Calculated properties

AgTcF5 (C2/c) | r²SCAN shifted to the HSE06 gap | threshold energy for direct absorption of 1 per micrometer: 3.40 eV | theoretical absorption threshold measured from the band-gap energy: 0.22 eV | threshold energy for direct absorption of 10 per micrometer: 4.02 eV | absorption coefficient at 589 nm from direct transitions: 0.00 per μm | ideal solar cell efficiency η (thickness L = 0.5 μm, direct absorption): 1.9 %
CsRbFeCl₄ (P-1, no. 2) | r²SCAN+U+rVV10 shifted to the HSE06 gap | threshold energy for direct absorption of 1 per micrometer: 3.94 eV | theoretical absorption threshold measured from the band-gap energy: 0.29 eV | threshold energy for direct absorption of 10 per micrometer: 5.79 eV | absorption coefficient at 589 nm from direct transitions: 0.00 per μm | ideal solar cell efficiency η (thickness L = 0.5 μm, direct absorption): 0.1 %
K₃AuSe₂ (R-3c, no. 167) | r²SCAN+rVV10 shifted to the HSE06 gap | threshold energy for direct absorption of 1 per micrometer: 3.76 eV | theoretical absorption threshold measured from the band-gap energy: 0.62 eV | threshold energy for direct absorption of 10 per micrometer: 4.11 eV | absorption coefficient at 589 nm from direct transitions: 0.00 per μm | ideal solar cell efficiency η (thickness L = 0.5 μm, direct absorption): 0.7 %
GdWN₃ (P2₁/m, no. 11) | r²SCAN shifted to the HSE06 gap | threshold energy for direct absorption of 1 per micrometer: 2.88 eV | theoretical absorption threshold measured from the band-gap energy: 0.12 eV | threshold energy for direct absorption of 10 per micrometer: 3.23 eV | absorption coefficient at 589 nm from direct transitions: 0.00 per μm | ideal solar cell efficiency η (thickness L = 0.5 μm, direct absorption): 5.7 %
LiTaO2F2 (P21/c) | r²SCAN shifted to the HSE06 gap | threshold energy for direct absorption of 1 per micrometer: 5.88 eV | theoretical absorption threshold measured from the band-gap energy: 0.08 eV | threshold energy for direct absorption of 10 per micrometer: 5.97 eV | absorption coefficient at 589 nm from direct transitions: 0.00 per μm | ideal solar cell efficiency η (thickness L = 0.5 μm, direct absorption): 0.0 %
C11H17NO4 (Cc) | r²SCAN+rVV10 shifted to the HSE06 gap | threshold energy for direct absorption of 1 per micrometer: 6.30 eV | theoretical absorption threshold measured from the band-gap energy: 0.00 eV | threshold energy for direct absorption of 10 per micrometer: 6.36 eV | absorption coefficient at 589 nm from direct transitions: 0.00 per μm | ideal solar cell efficiency η (thickness L = 0.5 μm, direct absorption): 0.0 %
Rb2Ag2ZrS4 (C222) | r²SCAN+rVV10 shifted to the HSE06 gap | threshold energy for direct absorption of 1 per micrometer: 3.46 eV | theoretical absorption threshold measured from the band-gap energy: 0.50 eV | threshold energy for direct absorption of 10 per micrometer: 3.84 eV | absorption coefficient at 589 nm from direct transitions: 0.00 per μm | ideal solar cell efficiency η (thickness L = 0.5 μm, direct absorption): 1.2 %
LiThBr₅ (C2/c, no. 15) | r²SCAN+rVV10 shifted to the HSE06 gap | threshold energy for direct absorption of 1 per micrometer: 4.94 eV | theoretical absorption threshold measured from the band-gap energy: 0.01 eV | threshold energy for direct absorption of 10 per micrometer: 5.17 eV | absorption coefficient at 589 nm from direct transitions: 0.00 per μm | ideal solar cell efficiency η (thickness L = 0.5 μm, direct absorption): 0.0 %
RbAg₂ZnF₅ (Immm, no. 71) | r²SCAN shifted to the HSE06 gap | threshold energy for direct absorption of 1 per micrometer: 4.39 eV | theoretical absorption threshold measured from the band-gap energy: 0.92 eV | threshold energy for direct absorption of 10 per micrometer: 6.45 eV | absorption coefficient at 589 nm from direct transitions: 0.00 per μm | ideal solar cell efficiency η (thickness L = 0.5 μm, direct absorption): 0.0 %
CsTlMgBr₄ (P2₁/m, no. 11) | r²SCAN+rVV10 shifted to the HSE06 gap | threshold energy for direct absorption of 1 per micrometer: 4.56 eV | theoretical absorption threshold measured from the band-gap energy: 0.10 eV | threshold energy for direct absorption of 10 per micrometer: 5.27 eV | absorption coefficient at 589 nm from direct transitions: 0.00 per μm | ideal solar cell efficiency η (thickness L = 0.5 μm, direct absorption): 0.0 %
K₂VCl₄F₂ (C2/m, no. 12) | r²SCAN+U shifted to the HSE06 gap | threshold energy for direct absorption of 1 per micrometer: 3.16 eV | theoretical absorption threshold measured from the band-gap energy: 0.10 eV | threshold energy for direct absorption of 10 per micrometer: 3.64 eV | absorption coefficient at 589 nm from direct transitions: 0.00 per μm | ideal solar cell efficiency η (thickness L = 0.5 μm, direct absorption): 3.0 %
C₁₀H₁₂AgF₃N₂O₂ (P-1, no. 2) | r²SCAN+rVV10 shifted to the HSE06 gap | threshold energy for direct absorption of 1 per micrometer: 3.84 eV | theoretical absorption threshold measured from the band-gap energy: 0.02 eV | threshold energy for direct absorption of 10 per micrometer: 4.69 eV | absorption coefficient at 589 nm from direct transitions: 0.00 per μm | ideal solar cell efficiency η (thickness L = 0.5 μm, direct absorption): 0.2 %
PbCd₂HfO₆ (R3, no. 146) | r²SCAN shifted to the HSE06 gap | threshold energy for direct absorption of 1 per micrometer: 3.26 eV | theoretical absorption threshold measured from the band-gap energy: 0.48 eV | threshold energy for direct absorption of 10 per micrometer: 3.82 eV | absorption coefficient at 589 nm from direct transitions: 0.00 per μm | ideal solar cell efficiency η (thickness L = 0.5 μm, direct absorption): 3.1 %
BaLa₄Ti₄O₁₅ (P3c1, no. 158) | r²SCAN shifted to the HSE06 gap | threshold energy for direct absorption of 1 per micrometer: 4.57 eV | theoretical absorption threshold measured from the band-gap energy: 0.03 eV | threshold energy for direct absorption of 10 per micrometer: 4.87 eV | absorption coefficient at 589 nm from direct transitions: 0.00 per μm | ideal solar cell efficiency η (thickness L = 0.5 μm, direct absorption): 0.0 %
NaInCl₃ (R3, no. 146) | r²SCAN+rVV10 shifted to the HSE06 gap | threshold energy for direct absorption of 1 per micrometer: 3.57 eV | theoretical absorption threshold measured from the band-gap energy: 0.14 eV | threshold energy for direct absorption of 10 per micrometer: 3.59 eV | absorption coefficient at 589 nm from direct transitions: 0.00 per μm | ideal solar cell efficiency η (thickness L = 0.5 μm, direct absorption): 0.9 %
C₃₄H₂₀CaO₈ (P-1, no. 2) | r²SCAN+rVV10 shifted to the HSE06 gap | threshold energy for direct absorption of 1 per micrometer: 3.46 eV | theoretical absorption threshold measured from the band-gap energy: 0.11 eV | threshold energy for direct absorption of 10 per micrometer: 3.46 eV | absorption coefficient at 589 nm from direct transitions: 0.00 per μm | ideal solar cell efficiency η (thickness L = 0.5 μm, direct absorption): 0.7 %
NaYZn(SO4)3 (R3c) | r²SCAN shifted to the HSE06 gap | threshold energy for direct absorption of 1 per micrometer: 7.13 eV | theoretical absorption threshold measured from the band-gap energy: 0.50 eV | threshold energy for direct absorption of 10 per micrometer: 7.96 eV | absorption coefficient at 589 nm from direct transitions: 0.00 per μm | ideal solar cell efficiency η (thickness L = 0.5 μm, direct absorption): 0.0 %
La2ScInO6 (P21/c) | r²SCAN shifted to the HSE06 gap | threshold energy for direct absorption of 1 per micrometer: 6.28 eV | theoretical absorption threshold measured from the band-gap energy: 0.35 eV | threshold energy for direct absorption of 10 per micrometer: 6.43 eV | absorption coefficient at 589 nm from direct transitions: 0.00 per μm | ideal solar cell efficiency η (thickness L = 0.5 μm, direct absorption): 0.0 %
Rb4K3AgF8 (R-3m) | r²SCAN shifted to the HSE06 gap | threshold energy for direct absorption of 1 per micrometer: 7.13 eV | theoretical absorption threshold measured from the band-gap energy: 1.80 eV | threshold energy for direct absorption of 10 per micrometer: 7.62 eV | absorption coefficient at 589 nm from direct transitions: 0.00 per μm | ideal solar cell efficiency η (thickness L = 0.5 μm, direct absorption): 0.0 %
Mg₅VCl₁₂ (C2/m, no. 12) | r²SCAN+U+rVV10 shifted to the HSE06 gap | threshold energy for direct absorption of 1 per micrometer: 5.66 eV | theoretical absorption threshold measured from the band-gap energy: 0.92 eV | threshold energy for direct absorption of 10 per micrometer: 7.26 eV | absorption coefficient at 589 nm from direct transitions: 0.00 per μm | ideal solar cell efficiency η (thickness L = 0.5 μm, direct absorption): 0.0 %
Li₂MgMnF₆ (R3, no. 146) | r²SCAN+U shifted to the HSE06 gap | threshold energy for direct absorption of 1 per micrometer: 7.40 eV | theoretical absorption threshold measured from the band-gap energy: 1.44 eV | threshold energy for direct absorption of 10 per micrometer: 9.57 eV | absorption coefficient at 589 nm from direct transitions: 0.00 per μm | ideal solar cell efficiency η (thickness L = 0.5 μm, direct absorption): 0.0 %
KNaTeO₄ (P2₁/m, no. 11) | r²SCAN shifted to the HSE06 gap | threshold energy for direct absorption of 1 per micrometer: 4.64 eV | theoretical absorption threshold measured from the band-gap energy: 0.04 eV | threshold energy for direct absorption of 10 per micrometer: 5.20 eV | absorption coefficient at 589 nm from direct transitions: 0.00 per μm | ideal solar cell efficiency η (thickness L = 0.5 μm, direct absorption): 0.0 %
Na₂CrH₅ (Pnma, no. 62) | r²SCAN shifted to the HSE06 gap | threshold energy for direct absorption of 1 per micrometer: 4.86 eV | theoretical absorption threshold measured from the band-gap energy: 0.12 eV | threshold energy for direct absorption of 10 per micrometer: 5.17 eV | absorption coefficient at 589 nm from direct transitions: 0.00 per μm | ideal solar cell efficiency η (thickness L = 0.5 μm, direct absorption): 0.0 %
Ba₄La₃F₁₇ (P1, no. 1) | r²SCAN shifted to the HSE06 gap | threshold energy for direct absorption of 1 per micrometer: 9.09 eV | theoretical absorption threshold measured from the band-gap energy: 0.82 eV | threshold energy for direct absorption of 10 per micrometer: 9.31 eV | absorption coefficient at 589 nm from direct transitions: 0.00 per μm | ideal solar cell efficiency η (thickness L = 0.5 μm, direct absorption): 0.0 %